When the transition-state structure for H diffusing into the Rh(100) slab (9 H adatoms per cell (15.5 per nm²), the least tightly bound one between its lowest-energy adsorbed and absorbed (up to 2.15 Å deep) states, the rest staying on the surface) is calculated with rev-vdW-DF2, the height of H above the clean surface's top atoms is -1.04 Å, the distance from H to the nearest Rh is 1.63 Å, the distance from H to the nearest other H of the layer is 2.86 Å and the Bader charge of H is -0.07 e. We ran rev-vdW-DF2 on the transition state for diffusion of H into the stepped Ru(10-15) surface (the most weakly bound atom of an adsorbed layer of 9.9 H atoms/nm² (10 per cell), with the others left on the surface, between its most stable site up to 2.15 Å deep and that 2.15 to 4.3 Å deep) and found that its height of H above the clean surface's top atoms is -4.73 Å, its distance from H to the nearest Ru is 1.66 Å, its distance from H to the nearest other H of the layer is 5.29 Å and its Bader charge of H is -0.20 e.